## HfTa3Si2 (Fmm2)
OFR2 results
average DOS within approximately ±0.4 eV of the Fermi level: 0.559 states/eV per atom

## Ca2Cl11Ge2INa4 (P1), middle pair
r²SCANh results
remark: doubtful: it includes the strain energy of another functional's geometry
defect–defect interaction energy (negative if attractive): -0.040 eV

## B2Nb4PSn (P-6m2), neutral phosphorus-site vacancy (VP), periodic cell with 32 atoms
r²SCAN results
mean radial shift ⟨Δr⟩ of the defect's first neighbours (negative if inward): 0.024 angstrom
maximum host-atom displacement: 0.041 angstrom

## Fe2Co intermetallic (P-3m1), nickel incorporated on the cobalt sublattice (NiCo), substituted fraction x = 1/9
BEEF-vdW results
average DOS within approximately ±0.4 eV of the Fermi level: 0.794 states/eV per atom
degree of spin polarisation around E_F: -47.98 %
total spin magnetic moment of the cell: 60.74 μ_B
maximum atom-resolved spin moment: 2.552 μ_B